DFT results

We ran r2SCAN+rVV10 on a tetragonal PbZr0.5Ti0.5O3(001) thin film (space group P4mm) with gold (001) top and bottom electrodes shorted together (16 cation planes thick, ending in (Zr,Ti)O2 below and PbO above, ordered alloy, fcc Au strained to fit the film, abrupt single-domain model, polarized away from the top interface, planes counted from the interface that the polarization points away from) (remark: not checked against measurements) and found that its polar cation–anion off-centring along the film normal in cation layer 13 is 0.37 angstrom, its polar cation–anion off-centring along the film normal in cation layer 14 is 0.30 angstrom, its polar cation–anion off-centring along the film normal in cation layer 15 is 0.32 angstrom and its polar cation–anion off-centring along the film normal in cation layer 16 is 0.37 angstrom.